First-principles data

## C2H4 on Si(100)-(2×1) bearing a NH2–H pair on every dimer in the same-side (non-alternating) arrangement along the row, coverage 0.85 per nm², reacted: 2 of its C on 1 Si, inserted into a surface bond, and in the surface 1 Si-Si bond opened
ωB97M-V//r²SCAN+rVV10 results
remark: not checked against measurements; other products may be lower
energy change on reactive adsorption of the gas-phase molecule (negative if exothermic): -1.39 eV

## dimerized (100) face of Si0.5Ge0.5 (2×1 reconstruction, every dimer atom singly H-terminated), SiHCl3 adsorbed, 1.22 nm² surface unit cell
ωB97M-V//r²SCAN+rVV10 results
remark: not checked against measurements; one random arrangement of the alloy
molecular E_ads, negative for exothermic adsorption: -0.40 eV